Simulation summary

We ran DFT-r2SCAN on rhombohedral Hf7CdSrO16 in #146 and found that its volume is 12 Å³ per atom.
When triclinic Nb7CrLi24O28 in #1 is calculated with DFT-r2SCAN, the energy of formation is -2.4 eV per atom.
We ran r2SCAN+rVV10 on trigonal InGeS3 in #162 and found that its density is 4.19 g/cm³, its energy above competing phases is 6 meV/atom and its cohesive energy is 3.76 eV/atom.
We ran DFT-r2SCAN on a (001)-oriented surface of monoclinic LaP5 in #11 and found that its surface energy is 0.6 J/m².
We ran r2SCAN+rVV10 on rhombohedral Hg5Te4Se in #160 and found that its shear modulus is 13 GPa and its Young's modulus is 35 GPa.
When Mg4ZnO5 in I4/m is calculated with HSE06+D3, the calculated band gap is 5.5 eV.
We ran r2SCAN+rVV10 on orthorhombic IrSr2O5 in #62 and found that its bulk modulus is 106 GPa.
When Re2Rh in Cmcm is calculated with r2SCAN+rVV10, the energy of formation is -0.1 eV per atom.
We ran r2SCAN+rVV10 on tetragonal Al2SbP in #115 (remark: no self-trapped carrier was found) and found that its hole self-trapping energy is 0.00 eV.
We ran r2SCAN, against HSE06's band edges on the point defect Co_Al in cubic Al3InAs4 in #215 and found that its defect's donor level, below the conduction-band bottom is 1.95 eV, its defect's acceptor level, above the valence-band top is 0.54 eV, its defect's deepest level, from the nearer band edge is 0.54 eV, its peak of the defect's emission is 1.43 eV and its defect's classical barrier to capture is 2.39 eV.
We ran DFT-r2SCAN on hexagonal Ru19La5Sb12 in #189 and found that its density is 9.68 g/cm³, its energy above competing phases is 179 meV/atom, its cohesive energy is 5.05 eV/atom and its states at Fermi level is 0.70 per eV per atom.
We ran r2SCAN+rVV10 on Mg8Zn3SnTe12 in P1 and found that its net moment is 0.0 μB per atom.
When trigonal MgCuNaTe2 in #156 is calculated with r2SCAN+rVV10, the volume is 27 Å³ per atom.
We ran r2SCAN+rVV10 on trigonal Ga2Ca2Se2S3 in #164 and found that its net moment is 0.0 μB per atom.
When Na2Te4O9 in P-1 is calculated with r2SCAN+rVV10, the net moment is 0.0 μB per atom.
When Sc4AsS3 in R-3m is calculated with DFT-r2SCAN, the shear modulus is 62 GPa and the Young's modulus is 154 GPa.